Computed values

When Cu on Hg's site in cinnabar-type HgSe (P3221) is calculated with r2SCAN+rVV10, against HSE06's band edges, the acceptor CTL w.r.t. VBM is 0.69 eV and the distance of the deepest charge transition level from the closer band edge is 0.69 eV.
When the (0001) surface of Co3In2 (R-3m) is calculated with r2SCAN meta-GGA, the surface energy is 0.98 J m⁻².